{"formula": "SiH3(NMe2) adsorbed on Si(100)-(2×1), with one F on each dimer atom", "case": "coverage 0.85 per nm², intact", "xc": "r2SCAN+rVV10", "remark": "at best metastable, as a reacted form is lower in r2SCAN+rVV10", "shortest nonbonded Si···F distance between adsorbate Si and surface F [Å]": 3.03, "largest-magnitude change in Si-H bond length on adsorption (signed) [Å]": 0.043, "largest-magnitude change in Si-N bond length on adsorption (signed) [Å]": -0.013}